r²SCAN with spin-orbit coupling, by independent particles and with the shift to HSE06's gap, where absorption reaches 1 per μm predicts that GaAl₂AsSe₃ (Cm) (gap: HSE06, wavelength: 589, thickness: 500) (remark: by direct transitions alone, 0.58 eV above the indirect gap) has a photon energy at α = 1 × 10⁴ cm⁻¹ including spin-orbit coupling (SOC) of 2.31 eV.
r²SCAN with spin-orbit coupling, by independent particles and with the shift to HSE06's gap, where absorption reaches 1 per μm predicts that Hg₆(PF₆)Te₄F₃ (I4/m) (gap: HSE06, wavelength: 589, thickness: 500) has a photon energy at α = 1 × 10⁴ cm⁻¹ including spin-orbit coupling (SOC) of 3.35 eV.
PBE with spin-orbit coupling, by independent particles and with the shift to HSE06's gap, where absorption reaches 1 per μm gives Ba2BiTaO6 (R-3) (gap: HSE06, wavelength: 589, thickness: 500) a photon energy at α = 1 × 10⁴ cm⁻¹ including spin-orbit coupling (SOC) of 3.09 eV.
r²SCAN with spin-orbit coupling, by independent particles and with the shift to HSE06's gap, where absorption reaches 1 per μm predicts that Ca₂P₂Se₆ (P2₁/c) (gap: HSE06, wavelength: 589, thickness: 500) has a photon energy at α = 1 × 10⁴ cm⁻¹ including spin-orbit coupling (SOC) of 3.28 eV.
r²SCAN with spin-orbit coupling, by independent particles and with the shift to HSE06's gap, where absorption reaches 1 per μm gives AgAu3Se2 (R-3m) (gap: HSE06, wavelength: 589, thickness: 500) (remark: by direct transitions alone, 0.41 eV above the indirect gap) a photon energy at α = 1 × 10⁴ cm⁻¹ including spin-orbit coupling (SOC) of 1.81 eV.
PBE with spin-orbit coupling, by independent particles and with the shift to HSE06's gap, where absorption reaches 1 per μm gives Ba₂LuSbO₆ (Fm-3m) (gap: HSE06, wavelength: 266, thickness: 500) a photon energy at α = 1 × 10⁴ cm⁻¹ including spin-orbit coupling (SOC) of 5.60 eV.
r²SCAN with spin-orbit coupling, by independent particles and with the shift to HSE06's gap, where absorption reaches 1 per μm predicts that Sr₂Sb₂O₂Se₃ (C2/c) (gap: HSE06, wavelength: 589, thickness: 500) (remark: by direct transitions alone, 0.06 eV above the indirect gap) has a photon energy at α = 1 × 10⁴ cm⁻¹ including spin-orbit coupling (SOC) of 1.66 eV.
r²SCAN with spin-orbit coupling, by independent particles and with the shift to HSE06's gap, where absorption reaches 1 per μm predicts that Hg₃Ta₂O₂F₈ (P1) (gap: HSE06, wavelength: 589, thickness: 500) has a photon energy at α = 1 × 10⁴ cm⁻¹ including spin-orbit coupling (SOC) of 2.26 eV.
r²SCAN with spin-orbit coupling, by independent particles and with the shift to HSE06's gap, where absorption reaches 1 per μm gives Ge2As2Se5 (P-3m1) (gap: HSE06, wavelength: 589, thickness: 500) a photon energy at α = 1 × 10⁴ cm⁻¹ including spin-orbit coupling (SOC) of 0.67 eV.
r²SCAN with spin-orbit coupling, by independent particles and with the shift to HSE06's gap, where absorption reaches 1 per μm gives WSi2P4 (P63/mmc) (gap: HSE06, wavelength: 589, thickness: 500) a photon energy at α = 1 × 10⁴ cm⁻¹ including spin-orbit coupling (SOC) of 0.52 eV.